Computed values

## AuSr2O3 [C2/m], gap: HSE06, wavelength: 589, thickness: 500
HSE06 (with r²SCAN's spin-orbit coupling added) results
computed band gap with spin-orbit coupling: 2.24 eV
computed excess of the least direct gap over the band gap with spin-orbit coupling: 0.10 eV

## Cu3CdSi4O12 [Im-3]
r²SCAN+U results
remark: the magnetic order is undecided
magnetic moment: 0.1 μB per atom

## NiPbO3 [R-3]
r²SCAN+U results
volume: 12 Å³ per atom

## Ta2HfC2 [Immm]
r²SCAN results
bulk modulus: 229 GPa